- Be–Rb pair (neutral atoms, isolated), lowest state identified, spin-unrestricted SCF: scalar-relativistic CCSD(T) (remark: unlike r2SCAN's) difference between the numbers of majority- and minority-spin electrons at 0.8 Å 1, difference between the numbers of majority- and minority-spin electrons at 1.1 Å 1, difference between the numbers of majority- and minority-spin electrons at 1.2 Å 1, difference between the numbers of majority- and minority-spin electrons at 1.3 Å 1, difference between the numbers of majority- and minority-spin electrons at 1.4 Å 1, difference between the numbers of majority- and minority-spin electrons at 1.5 Å 1
- Co–I pair (neutral atoms, isolated), lowest state identified, spin-unrestricted SCF: scalar-relativistic LDA (remark: unlike r2SCAN's) difference between the numbers of majority- and minority-spin electrons at 0.35 Å 2